Calculated properties

[DFT-LDA] rutile TiO2 with 1 Ti replaced by Ge in a supercell of 8 formula units, monodomain P1 film, (101) orientation, epitaxially clamped to SnO2, axes of the rutile aristotype, constant-strain response at 0 K (remark: the same calculation in r2SCAN+rVV10 missed its lab check; the cell is polar, so this may be a frozen ferroelectric's response; r2SCAN+rVV10 missed a lab check of how strain shifts anatase's soft mode; undoped rutile TiO2 comes out much too soft): induced out-of-plane polarisation at a field of 1 MV/cm, in the softer sense = 6.35 μC cm⁻², ESD (1 MV/cm, field normal to film, softer sense) = 3.20 J/cm³
[r2SCAN meta-GGA] amorphous In-Ga-Zn oxide (In:Ga:Zn = 1:3:6), In atom (neighbours O at 2.09, 2.11, 2.13, 2.16 and 2.27 Å; nearest metal Ga at 2.94 Å; 3.9 Å from the defect) at an O vacancy (charge +1; the missing O was bonded to 2 Ga and 1 Zn; nearest metals Ga at 1.5 Å, Ga at 1.6 Å, Zn at 3.0 Å, Zn at 3.1 Å and Zn at 3.5 Å) (remark: not checked against measurements; a learned potential made the glass; this method's Ga and In couplings were 30 to 70% too small in two measured radicals; the isotropic part lacks core polarization; this form is never the stable one in HSE06): A_iso(¹¹⁵In) = 147 MHz, ¹¹⁵In hyperfine coupling tensor principal component (smallest in magnitude) = 144 MHz, ¹¹⁵In hyperfine interaction along the principal axis of second-strongest coupling = 144 MHz, principal value of A(¹¹⁵In) with the largest magnitude = 152 MHz
[LDA on r²SCAN+rVV10 geometries] freestanding (10-10)-oriented film of wurtzite ZnO (P63mc, 6 cation layers thick), 2×1 surface unit cell, area 34 Å², HF adsorbed on both sides, 3 on each (remark: not checked against measurements; sensitive to the arrangement of H): size of the vacuum-level shift from one face to the other = 0.02 eV
[r²SCAN+rVV10] Co_4/O-TiN(111) (full O layer on the next N sites), before reaction with the surface (remark: this method missed its lab check; an idealized termination): energy of the heaped or upright form less the flat-lying form = -0.43 eV
[B2GP-PLYP-D3(BJ)//ωB97X-D3(BJ)] reaction MnCl(CO)(g) + e⁻ → MnCl(g) + CO⁺(g) + 2e⁻ (remark: not checked against measurements; spin-contaminated): thermochemical threshold at 0 K = 14.32 eV
[HSE06 on r²SCAN geometries] amorphous In-Ga mixed oxide with a molar In-to-Ga ratio of 2:1, O atom (bonded to 2 In and 1 Ga; 2.80 Å from the defect) at interstitial H (charge -1; as a hydroxyl; nearest metals Ga at 2.4 Å, In at 2.4 Å, Ga at 2.4 Å, In at 2.7 Å and Ga at 2.7 Å) (remark: such values missed their lab check; a learned potential made the glass; the structure isn't a minimum in HSE06; metals trap two of the electrons, and in HSE06 such forms are almost never as stable as charge +1): electric quadrupole coupling constant C_Q of the O-17 nucleus = 3.82 MHz
[r2SCAN meta-GGA] anatase (titanium dioxide), Ti monovacancy adjacent to the H interstitial, charge -3, atom: Ti with 6 O at 1.81 to 2.17 Å, 2.9 Å from the defect: net Bader charge on Ti in the ground state = 2.30 e, shift in the QTAIM atomic charge of Ti from its value in the defect-free crystal = -0.03 e
[rev-vdW-DF2] the reaction CH2C* → CH2* + C* on Rh(111) (remark: not checked against measurements): reaction energy at infinite separation of the adsorbed species = 0.47 eV